First-principles data

Task: estimate the r2SCAN result for Bi2RuTiO6 in R-3m.
Answer: crystal density 8.578 g/cm³, average nearest-neighbor distance ⟨d_NN⟩ 2.049 angstrom, unit-cell edge length a 5.487 angstrom, unit-cell parameter c 14.77 angstrom and mean distance between the titanium site and the 6 closest atoms 1.963 angstrom

Task: estimate the PET-OMat-S (machine-learned potential) result for ZrCr6Ge6 in P6/mmm (-1.5% uniaxial deformation along [0001]).
Answer: mean atomic volume 14.0 Å^3/atom

Q: What does PET-OMat-S (machine-learned potential) give for MnFe6Pd in Pmm2 (remark: without LO-TO splitting)?
A: The highest Γ-point phonon frequency is 290 cm⁻¹.

Task: estimate the PBEsol+DMFT result for NbMoPt6 in P4/mmm.
Answer: largest long-lived d-shell local moment in the paramagnetic state 1.275 Bohr magnetons, maximum equal-time d-shell moment 2.172 Bohr magnetons and m*/m_band 1.570